Simulation summary

amorphous indium gallium zinc oxide with an atomic ratio of In:Ga:Zn = 3:1:1, O atom (bonded to 2 In and 2 Zn; 2.69 Å from the defect) at an O vacancy holding one H (charge +1; as H on metal; the missing O was bonded to 2 In and 1 Zn; nearest metals In at 1.8 Å, Zn at 1.9 Å, In at 2.1 Å, In at 3.3 Å and Zn at 3.4 Å) by r2SCAN (remark: such values missed their lab check; a learned potential made the glass; includes a lasting rearrangement of the glass) => ¹⁷O quadrupole coupling C_Q (eQV_zz/h) -2.30 MHz, quadrupolar asymmetry parameter η_Q 0.86